First-principles data

Task: estimate the r2SCAN+rVV10 result for tetragonal (P42/nmc) ZrO2 with Ti on 6.25% of the cation sites (clamped to the polar phase's (111) plane at 0% biaxial strain, in its own lowest orientation, one quasi-random Zr30Ti2O64 cell).
Answer: Ti effective coordination number 4.5, average bond distance of Ti to its bonded neighbors 1.907 Å, Zr effective coordination number 6.5, average bond distance of Zr to its bonded neighbors 2.145 Å, O effective coordination number 3.2 and average bond distance of O to its bonded neighbors 2.127 Å